{"compound": "CHOH adsorbed on Ru(0001) precovered with 1.9 (EtCp) per nm²", "system": "1.59 nm² cell", "method": "RPBE//rev-vdW-DF2", "remark": "the same calculation in rev-vdW-DF2 missed its lab check on clean surfaces; an adsorbed state may be short-lived", "formation energy (against CH4(g), H2O(g) and H2(g)) [eV]": 2.28}
{"compound": "N on O's site in amorphous InGaZnO4", "system": "at an O site originally bonded to Ga at 1.86 Å, In at 2.17 Å, Zn at 2.18 Å, Zn at 2.19 Å, Fermi level at the conduction band minimum, against ½N2 and ½O2", "method": "DD-PBE0", "remark": "a learned potential made the glass; not checked against measurements, and a related check on crystals missed; a single hole may be bound too weakly; one site in one model", "formation energy (charge 0) [eV]": 4.45}
{"compound": "ring-C6 adsorbed on Ir(211)", "system": "ring-C6: a ring of bare carbon atoms", "method": "RPBE//rev-vdW-DF2", "remark": "the same calculation in rev-vdW-DF2 missed its lab check", "formation energy (against CH4(g) and H2(g)) [eV]": 12.63}
{"compound": "CF3C(O)CC(CF3)O adsorbed on Rh(211)", "method": "RPBE//rev-vdW-DF2", "remark": "the same calculation in rev-vdW-DF2 missed its lab check", "formation energy (against H2O(g), CH4(g), HF(g) and H2(g)) [eV]": 12.56}
{"compound": "MoCp adsorbed on Mo(111)", "method": "RPBE//rev-vdW-DF2", "remark": "the same calculation in rev-vdW-DF2 missed its lab check", "formation energy (against Mo(s), CH4(g) and H2(g)) [eV]": 4.63}
{"compound": "SiH/Co(0001) adsorption system", "method": "rev-vdW-DF2", "remark": "this method missed its lab check", "formation energy (against SiH4(g) and H2(g)) [eV]": -0.99}
{"compound": "SiH3SiH2SiH2/TiSi(210) (Si termination, lattice parameters b < c < a)", "method": "RPBE//rev-vdW-DF2", "remark": "the same calculation in rev-vdW-DF2 missed its lab check; an adsorbate has partly split", "formation energy (against SiH4(g) and H2(g)) [eV]": -0.89}
{"compound": "one N atom replacing one O atom in amorphous In-Ga oxide (In:Ga atomic ratio 1:2)", "system": "at an O site originally bonded to Ga at 1.90 Å, Ga at 1.90 Å, Ga at 1.97 Å, In at 2.54 Å, Fermi level at the conduction band minimum, against ½N2 and ½O2", "method": "HSE06", "remark": "a learned potential made the glass; not checked against measurements, and a related check on crystals missed; one site in one model", "formation energy (charge +1) [eV]": 5.86, "formation energy (charge -1) [eV]": 2.92}
{"compound": "N_O defect in a-In-Ga-Zn-O with a cation ratio of In:Ga:Zn = 1:1:2", "system": "at an O site originally bonded to Ga at 1.90 Å, Zn at 2.08 Å, In at 2.09 Å, Zn at 2.25 Å, Fermi level at the conduction band minimum, against ½N2 and ½O2", "method": "HISS", "remark": "a learned potential made the glass; not checked against measurements, and a related check on crystals missed; one site in one model", "formation energy (charge +1) [eV]": 6.76, "formation energy (charge -1) [eV]": 2.92}
{"compound": "Ta(CH3O)3(NH3) on N-terminated ε-TaN(10-11)", "method": "r2SCAN+rVV10//rev-vdW-DF2", "remark": "the same calculation in rev-vdW-DF2 missed its lab check", "formation energy (against Ta(s), CH4(g), H2O(g), NH3(g) and H2(g)) [eV]": -3.00}
{"compound": "CH3CH2CH2C adsorbed on Al-terminated γ-TiAl(110)", "method": "optB88-vdW//rev-vdW-DF2", "remark": "the same calculation in rev-vdW-DF2 missed its lab check", "formation energy (against CH4(g) and H2(g)) [eV]": 2.55}
{"compound": "adsorbed CH2C(CH2)NCHC on the Ni-terminated (100) surface of δ-Ni2Si (axis convention b < a < c)", "method": "RPBE//rev-vdW-DF2", "remark": "the same calculation in rev-vdW-DF2 missed its lab check; the surface itself rearranges", "formation energy (against CH4(g), NH3(g) and H2(g)) [eV]": 8.36}